Calculated properties

Compound	Space group	Case	Method	Remark	Result	expt.
Pd13Rh2	P-1, #2	substitutional gold impurity at the rhodium site (AuRh), 1 out of 4	DFT (PBEsol)	-	electronic density of states near the Fermi level (within about 0.4 eV) 1.679 states/eV per atom; spin polarisation in the vicinity of the Fermi level -1.28 %	-
PtBaSi3	I4mm, #107	(100) face, t_film = 4.4 Å	DFT (PBEsol)	-	electronic density of states near the Fermi level (within about 0.2 eV) 0.574 states/eV per atom	-
hexagonal GaInO3	P63/mmc, #194	substitutional rhenium impurity at the gallium site (ReGa), with 12.5% rhenium	HSE06 hybrid DFT	-	computed largest eigenvalue gap in the neighborhood of the Fermi level 1.873 eV; computed E_LUMO − E_HOMO 0.252 eV	undoped GaInO3 (β-Ga2O3 type, C2/m): band gap = 3.3 eV (approximate)
InLiF3	P-1, #2	-	HSE06 hybrid DFT	doubtful: it includes the strain energy of another functional's geometry	enthalpy of formation -2.6 eV per atom	-